DFT results

## pristine wurtzite ZnO(10-10), reaction Zn(acnac)2* + 2 H* (on O) → Zn vacancy holding 2 H + Zn(acnac)2(g) (acnac = 4-iminopent-2-en-2-olate) at a top Zn atom (originally bonded to 3 O), 1.34 nm² supercell
r2SCAN+rVV10 results
remark: not checked against measurements; a state may be metastable; crowded by its periodic images
ΔE_des of the etch product: 3.43 eV

## amorphous Si3N4 with 4.3 NH2 and 4.3 NH per nm², reaction N-H* + MoCl5 → N-MoCl4* + HCl at a full inhibitor layer of butanoic acid (bound by nPrCOOH + NH2* → C4H7O2* + NH3; 4.3 per nm²), less one molecule per cell,, 1.16 nm² cell, gas at 10 Pa
transition-state theory on HSE06-D3(BJ)//r2SCAN+rVV10 results
remark: not checked against measurements; from a constrained structure, not a true saddle; its edge-sharing tetrahedra may be unusually reactive; one patch of a glass that a learned potential made; the separated products may be too high; the slab has a lower form; the true top may be higher; with estimated vibrations
log10 of the net rate per site in s⁻¹ at 250 °C, ignoring competing reactions: -4.4
log10 of the net rate per site in s⁻¹ at 400 °C, ignoring competing reactions: -3.8
log10 of the net rate per site in s⁻¹ at 550 °C, ignoring competing reactions: -3.5

## bare Ru(0001), reaction SiMe3(NEt2) → C7H18NSi* + H* (by C-H scission; SiMe3(NEt2) = (diethylamino)trimethylsilane), 1.01 nm² cell, gas at 10 Pa
transition-state theory on optB88-vdW//r2SCAN+rVV10 results
remark: r2SCAN+rVV10 missed its lab check on sticking probabilities; assumes that the H is carried off
log10 of the net rate per site in s⁻¹ at 150 °C, ignoring competing reactions: 4.1
log10 of the net rate per site in s⁻¹ at 250 °C, ignoring competing reactions: 3.0
log10 of the net rate per site in s⁻¹ at 350 °C, ignoring competing reactions: 2.1
log10 of the net rate per site in s⁻¹ at 450 °C, ignoring competing reactions: 1.4

## hafnium oxide (HfO2), oxygen recoil atom, monoclinic baddeleyite structure, axes a < b < c, β = 99°, bonded to 4 Hf, 192-atom cell at 0 K, kicked about 3° off the line of one of its bonds, towards that neighbour, 3° from pointing at a bonded neighbour, 53° from the c axis, on a line that passes 0.1 Å from the Hf atom 2.1 Å ahead, one trajectory after a recoil of 35.7 eV
HSE06 on r2SCAN geometries results
remark: not checked against measurements
excess energy of the relaxed damaged cell over the undamaged cell: 5.09 eV

## an interstitial N2 molecule in amorphous InGaZnO4 (cooled at 3 K/ps), at a site beside a void where it rests at charge 0 as an N2 molecule, with N bonded to In at 2.54 Å, and N bonded to no metal, Fermi level at the conduction band minimum, against N2 gas
DD-PBE0 results
remark: a learned potential made the glass; not checked against measurements; without dispersion; one site in one model
E_f (q = 0): 1.47 eV

## neutral Br atom interacting with a neutral Sr atom in vacuum, lowest electronic state found, relative to the separated-atom limit
scalar-relativistic CCSD(T) results
remark: not checked against measurements
interatomic potential at 0.35 Å: 5741.7 eV
interatomic potential at 0.4 Å: 3973.7 eV
interatomic potential at 0.45 Å: 2859.7 eV
interatomic potential at 0.5 Å: 2135.7 eV
interatomic potential at 0.6 Å: 1154.4 eV
interatomic potential at 0.7 Å: 664.6 eV

## O2 adsorbed on amorphous Si2N2O with 1.7 NH2, 3.4 OH and 3.4 NH per nm², coverage 0.85 per nm², intact
r2SCAN+rVV10 results
remark: one small patch, and a learned potential made the glass; the surface is metastable, as it has a lower form; at best metastable, as a reacted form is lower in r2SCAN+rVV10
smallest interatomic distance between non-bonded adsorbate O and surface H atoms: 2.51 Å
maximum change in O–O bond length upon adsorption: 0.000 Å

## reaction MoCp(CO)(NO)* → MoCp(CO)* + NO* on Mo(321)
RPBE//rev-vdW-DF2 results
remark: the barrier may be far too high, as the path may not begin at the reactant's lowest pose
ETS − EIS, with the adsorbed reactant as initial state: 0.47 eV

## antipolar orthorhombic (Pbca) HfO2 with Ce on 12.5% of the cation sites, with the dopants clustered on neighbouring sites, no external stress, supercell composition Hf28Ce4O64
r2SCAN results
shortest axis of the pseudocubic unit cell: 5.067 Å
intermediate pseudocubic lattice parameter: 5.120 Å
maximum pseudocubic lattice parameter: 5.267 Å

## H-covered Cu(100) at a coverage of 23.7 H atoms/nm², starting from the clean surface, reaction H(g) → H(surface), 1.01 nm² supercell
RPBE//r2SCAN+rVV10 results
remark: r2SCAN+rVV10 missed its lab check; a rebuilt layer, which a real surface needn't reach
average ΔE of reaction over the coverage range from zero to the present coverage: -2.12 eV

## amorphous In-Zn oxide (In:Zn = 2:1), Zn atom (bonded to 4 O; 2.76 Å from the defect) (the lower in shift of 2 such) at an O vacancy holding two H (charge +2; as one H on metal and a hydroxyl; the missing O was bonded to 2 In and 2 Zn; nearest metals In at 2.0 Å, Zn at 2.1 Å, In at 2.7 Å, Zn at 3.3 Å and Zn at 3.4 Å)
r2SCAN results
remark: not checked against measurements; a learned potential made the glass; without the cell's charged background, about 0.2 eV higher per unit of positive charge; with the core hole its sign may differ
initial-state Zn 1s core-level binding energy shift relative to the Zn average in the defect-free film: 0.31 eV
Zn 1s BE shift (initial state only, same atom, defective minus pristine): 0.40 eV

## amorphous indium zinc oxide (In:Zn = 1:3 in atomic ratio) with interstitial fluorine, site where it relaxes to a fluoride ion in charge state -1, F coordinated to two Zn atoms at 1.96 and 2.05 Å, EF at the CBM, relative to ½F2
DD-PBE0 results
remark: a learned potential made the glass; not checked against measurements; one site in one model
E_f (q = -1): -2.93 eV

## parallel bilayer of PtSe2 on ZrS2 midway between AbC AbC and AbC BcA stacking, sites labeled bottom to top, uppercase for anions and lowercase for cations, strained to the same lattice parameter
rev-vdW-DF2 results
remark: not checked against measurements; sensitive to the choice of valence shells
bilayer energy minus that of the AbC AbC stacking sequence: 30.26 meV per unit cell
vertical separation between the closest atomic planes of neighboring layers: 3.075 Å

## non-crystalline In–Ga–Zn oxide with [In]:[Ga]:[Zn] = 3:2:1, H atom (neighbours Ga at 1.66 Å (which has 3 O), In at 2.40 Å (4 O); nearest O at 2.79 and 2.80 Å) at an O vacancy holding one H (charge 0; as H on metal; the missing O was bonded to 2 In, 1 Ga and 1 Zn; nearest metals Ga at 1.9 Å, In at 2.4 Å, Zn at 2.5 Å, In at 2.6 Å and In at 3.6 Å)
HSE06 on r2SCAN geometries results
remark: not checked against measurements; a learned potential made the glass; it may ionize in a larger cell; this form is never the stable one in HSE06
¹H a_iso: 119 MHz
¹H hyperfine coupling tensor principal component (smallest in magnitude): 116 MHz
A_mid(¹H) (hyperfine principal value of intermediate magnitude): 117 MHz
¹H hyperfine interaction along the principal axis of strongest coupling: 126 MHz

## a shorted capacitor of polar (Pca21) Hf0.5Zr0.5O2 (001) between Si-ended WSi2(001) electrodes, 8 cation planes thick, ordered alloy, tetragonal WSi2 strained to fit the film, abrupt single-domain model, polarization counted from cubic fluorite, planes counted from the interface that the polarization points away from
r2SCAN+rVV10 results
remark: not checked against measurements
avg. cation Bader charge, cation plane no. 7: 2.66 e
avg. cation Bader charge, cation plane no. 8: 2.40 e

## amorphous In-Zn mixed oxide with a molar In-to-Zn ratio of 1:5, O atom (neighbours Zn at 1.94 Å (which has 4 O), Zn at 2.00 Å (4 O), Zn at 2.01 Å (4 O), Zn at 2.04 Å (4 O); 2.44 Å from the defect) at interstitial H (charge 0; as H on metal; nearest metals Zn at 1.7 Å, Zn at 1.8 Å, Zn at 2.9 Å, Zn at 3.2 Å and Zn at 3.2 Å)
r2SCAN results
remark: a learned potential made the glass; this form is never the stable one in HSE06
integrated s spin density within the atom's PAW sphere: 0.006 electrons
p contribution to the atom's net spin in its projector augmented-wave (PAW) sphere: 0.139 electrons

## CH3-terminated Si(111) (one CH3 per surface Si atom), surface Si atom (bonded to 3 Si, and to O of the adsorbate; 2.0 Å below the adsorbate-free surface's top heavy atom) beside reacted CO2 (turned into C2H3O2 (with CH3 from the slab, on Si)), surface concentration Γ = 0.87 nm⁻²
r2SCAN+rVV10 results
remark: other products may be lower
length of the shortest silicon–silicon bond: 2.34 Å
d_max(Si–Si): 2.37 Å
surface–adsorbate Si–O bond length: 1.73 Å

## gaseous HfCl3⁻, singlet, anion of: hafnium trichloride
ωB97X-D3(BJ) results
zero point energy (ZPE): 0.072 eV

## AlN (P63mc), recoiling Al atom, wurtzite structure, bonded to 4 N, 192-atom cell at 0 K, kicked about 3° off [11-20], 33° from pointing at a bonded neighbour, on a line that passes 0.2 Å from the Al atom 3.1 Å ahead
r2SCAN molecular dynamics results
remark: not checked against measurements; from the kinematics of one head-on collision with a free atom
kinematic threshold energy Eth of incident Xe ions for any lasting lattice damage: 104 eV
electron beam energy threshold for any lasting displacement damage: 490 keV

## an isolated pair of neutral Rb and Te atoms, lowest electronic state found, head-on collision, by centre-of-mass energy
scalar-relativistic ωB97M-V results
remark: not checked against measurements
distance of closest approach r0 at E = 1000 eV: 0.695 Å
distance of closest approach r0 at E = 3000 eV: 0.4875 Å

## orthorhombic HfPtSi (Pnma), r2SCAN-relaxed structure, b < a < c
HSE06 results
remark: its Fermi surface is small, so slight doping could change this greatly
product of bulk resistivity and electron mean free path for current along a, with constant mean free path: 224 ×10⁻¹⁶ Ω m²
resistivity–mean free path product for transport along b, constant-λ approximation: 116 ×10⁻¹⁶ Ω m²
c-axis ρ₀λ figure of merit in the constant-mean-free-path approximation: 248 ×10⁻¹⁶ Ω m²
ρλ product (constant mean free path, from the direction-averaged conductivity): 175 ×10⁻¹⁶ Ω m²

## B adlayer on the Co(0001) surface, supercell area of 0.85 nm²
rev-vdW-DF2 results
remark: not checked against measurements; lies above a mixture of thinner and denser layers in rev-vdW-DF2; may be far too high, as forms that rebuild the surface were set aside
average formation energy per adsorbate at a coverage of 12.9 nm⁻², relative to gas-phase BH3 and H2: -1.10 eV

## an O vacancy near the interface of amorphous ZrO2 on amorphous SiO2, 0.8 Å into the amorphous SiO2 from interface 1, total charge +1, reaction: H in the O vacancy → the vacancy + H on a nearby anion
r2SCAN results
remark: one path at one site in one model; only H's modes are counted; not checked against measurements
ZPE(TS) − ZPE(initial state), H isotope: -0.103 eV
forward-barrier shift from zero-point motion with deuterium: -0.073 eV
ΔZPE of the reverse barrier with hydrogen: -0.156 eV
zero-point correction to the reverse barrier with deuterium: -0.110 eV
ZPE correction to ΔE_rxn with ordinary hydrogen (protium): 0.053 eV
zero-point energy contribution to ΔE of reaction, with deuterium: 0.037 eV

## amorphous SiO2 with 4.1×10¹⁴ OH/cm², reaction Ru(acac)2(CO)2 → Ru(acac)2(CO)* + CO (Ru(acac)2(CO)2 = bis(acetylacetonato)dicarbonylruthenium) at a full inhibitor layer of acetic acid (bound by AcOH + OH* → C2H3O2* + H2O; 3.4 per nm²), surface cell area 1.45 nm²
ωB97M-V//r2SCAN+rVV10 results
remark: not checked against measurements; an unconfirmed saddle; one patch of a glass that a learned potential made; the slab has a lower form
apparent barrier (transition state vs. separated reactants): 0.59 eV
ETS(inhibited) − ETS(uninhibited), each at its best site: 0.24 eV

## hexagonal lanthanum oxide (P-3m1), Sn diffusing interstitially, path: the lowest for long-range travel within one plane, charge +4
r2SCAN results
remark: a rival form or path lies close; not checked against measurements
diffusion barrier at -1.5% volume change under isotropic (hydrostatic) strain: 1.653 eV
diffusion barrier at +1.5% volume change under isotropic (hydrostatic) strain: 1.453 eV
migration barrier Em (ε_biaxial = -2%, (001) plane): 1.604 eV
minimum hopping barrier among orientations at ε = -1% under uniaxial stress σ ∥ [100]: 1.522 eV
minimum hopping barrier among orientations at ε = +1% under uniaxial stress σ ∥ [100]: 1.506 eV

## near-interface oxygen vacancy in a-Al2O3/a-SiO2, interface 2, depth 3.0 Å into a-SiO2, 2 silicon neighbors
HSE06 results
remark: one site in one model; a metastable level; not converged with the cell's size; this method missed its lab check; includes rebonding
vertical CTL (+1 → +2) referenced to the VBM of a-Al2O3: 0.33 eV
E_relax after vertical transition (+1 → +2): 2.05 eV
mass-weighted distortion ΔQ (+2/+1): 10.4 amu^½ Å

## one Fe atom on a free-standing h-BN monolayer with a four-atom vacancy (one N atom plus its three nearest neighbors removed)
rev-vdW-DF2 on r2SCAN+rVV10 geometries results
remark: not checked against measurements; leaving the opening costs more
barrier to cross the sheet from its landing position: 0.03 eV

## elementary step Al(CH3O)Cl* + * → Al(CH3O)* + Cl* on Al3Ta(110) with Al termination
r2SCAN+rVV10//rev-vdW-DF2 results
remark: this method puts whole depositions too far uphill
reaction energy with each species adsorbed separately: 0.93 eV

## Ca2Cu2Ga (Immm), r2SCAN structure, axes a < b < c
r2SCAN results
product of bulk resistivity and electron mean free path for current along a, with constant mean free path: 10.6 ×10⁻¹⁶ Ω m²
resistivity–mean free path product for transport along b, constant-λ approximation: 16.4 ×10⁻¹⁶ Ω m²
c-axis ρ₀λ figure of merit in the constant-mean-free-path approximation: 37.5 ×10⁻¹⁶ Ω m²
ρλ product (constant mean free path, from the direction-averaged conductivity): 16.5 ×10⁻¹⁶ Ω m²

## gaseous ReO2F⁺, doublet, cation of: fluorodioxorhenium
ωB97X-D3(BJ) results
harmonic wave number ν̃ of vibration 1 of 6 in order of increasing energy: 160 cm-1
harmonic wave number ν̃ of vibration 2 of 6 in order of increasing energy: 231 cm-1
harmonic wave number ν̃ of vibration 3 of 6 in order of increasing energy: 375 cm-1
harmonic wave number ν̃ of vibration 4 of 6 in order of increasing energy: 792 cm-1
harmonic wave number ν̃ of vibration 5 of 6 in order of increasing energy: 1105 cm-1
harmonic wave number ν̃ of vibration 6 of 6 in order of increasing energy: 1160 cm-1

## amorphous In-Ga-Zn oxide (In:Ga:Zn = 5:1:6), O atom (neighbours Zn at 1.87 Å (which has 4 O), Zn at 1.87 Å (4 O), Zn at 1.93 Å (4 O)), defect-free, quenched sample 3, 1 eV broadening, energy scale calibrated to ZnO's measured peak
r2SCAN with a full core hole results
remark: such values missed their lab check; a learned potential made the glass
E_onset (O K-edge, σ = 0.25 Mb): 531.59 eV
O K-edge XAS centroid (528–548 eV): 538.78 eV
E_peak (O K-edge XAS, peak 1 of 3): 535.2 eV
O K-edge absorption peak energy (2nd of 3 peaks): 542.6 eV
E_peak (O K-edge absorption, peak 3 of 3): 546.3 eV

## aluminum-doped wurtzite Ga0.75Sc0.25N (33.3% of cation sites), unstressed, one Ga20Al16Sc12N48 SQS, +P to −P along the lowest unconstrained path located, 48 f.u. switched
r2SCAN results
remark: not checked against measurements
ΔEsw (switching barrier): 82.8 meV per formula unit